r²SCAN run on ordered Hf₀.₅Zr₀.₅Ni₃ (P-6m2, hexagonal) finished: enthalpy of formation = -0.47 eV atom⁻¹
r²SCAN run on ReB₃O₈ (Amm2, orthorhombic) finished: enthalpy of formation = -2.16 eV atom⁻¹
r²SCAN run on ordered ZnGe₀.₅Si₀.₅As₂ (I-4, tetragonal) finished: enthalpy of formation = -0.25 eV atom⁻¹
r²SCAN run on Pd₇Sc₂Nb₁₂Mo₈Se₈S₃₂ (R3m, rhombohedral) finished: enthalpy of formation = -1.05 eV atom⁻¹